DFT results

Within PBEsol ΔSCF on r²SCAN geometries, Mg_Ga in gallium arsenide (GaAs) (charge -1, atom: As with 3 Ga at 2.42 Å and 1 Mg at 2.54 Å, 2.5 Å from the defect) (remark: such values missed their lab check; one k-point can split like atoms by about 0.3 eV) is found to have an As 3d XPS chemical shift relative to the defect-free host of -0.61 eV.